DFT results

With r2SCAN molecular dynamics, we obtain for one impact of a neutral 50 eV Ar atom on Cu(111) without adsorbates (incident along the normal, aimed at a point 0.1 Å from the middle of the widest gap between the top atoms, on a line that passes 1.36 Å from Cu at the top and 1.47 Å from Cu at the top, slab at 0 K) (remark: not checked against measurements; one trajectory, not a mean) a kinetic energy of the reflected Ar of 2.97 eV, a share of its energy that the reflected Ar keeps of 5.9 %, an exit angle of the reflected Ar (from the normal) of 7 degrees and a scattering angle of the reflected Ar (from its incident direction) of 173 degrees. Calculations on one impact of a neutral 25 eV Ar atom on bare (-111)-oriented monoclinic HfO2 surface (incident along the normal, on a line that passes 0.80 Å from O 1.2 Å below the top and 1.59 Å from Hf 1.2 Å below the top, slab at 0 K) with r2SCAN molecular dynamics (remark: not checked against measurements; one trajectory, not a mean) yield a kinetic energy of the reflected Ar of 3.43 eV, a share of its energy that the reflected Ar keeps of 13.7 %, an exit angle of the reflected Ar (from the normal) of 23 degrees and a scattering angle of the reflected Ar (from its incident direction) of 157 degrees. With r2SCAN molecular dynamics, we obtain for one impact of a neutral 14 eV Ar atom on graphite(0001) (incident at 60° from the normal, on a line that passes 1.42 Å from C at the top and 1.17 Å from C at the top, slab at 0 K) (remark: not checked against measurements; one trajectory, not a mean) a kinetic energy of the reflected Ar of 9.65 eV, a share of its energy that the reflected Ar keeps of 68.9 %, an exit angle of the reflected Ar (from the normal) of 66 degrees and a scattering angle of the reflected Ar (from its incident direction) of 54 degrees. With r2SCAN molecular dynamics, we obtain for one impact of a neutral 25 eV Ar atom on Si0.5Ge0.5(100)-2×1 passivated with one chlorine atom per dimer atom (incident along the normal, on a line that passes 1.58 Å from Cl 1.9 Å above the top and 1.82 Å from Si 2.5 Å below the top, slab at 0 K) (remark: not checked against measurements; the total energy wasn't well conserved; one trajectory, not a mean) a kinetic energy of the reflected Ar of 3.44 eV and a share of its energy that the reflected Ar keeps of 13.8 %. Calculations on one impact of a neutral 35 eV Ar atom on (2×1)-reconstructed silicon (100) surface with one bromine atom bonded to each dimer atom (incident along the normal, aimed at a point 0.1 Å from the highest Si atom, on a line that passes 0.77 Å from Br 2.1 Å above the top and 0.10 Å from Si at the top, slab at 0 K) with r2SCAN molecular dynamics (remark: not checked against measurements; one trajectory, not a mean) yield a kinetic energy of the reflected Ar of 4.79 eV, a share of its energy that the reflected Ar keeps of 13.7 %, an exit angle of the reflected Ar (from the normal) of 38 degrees and a scattering angle of the reflected Ar (from its incident direction) of 142 degrees.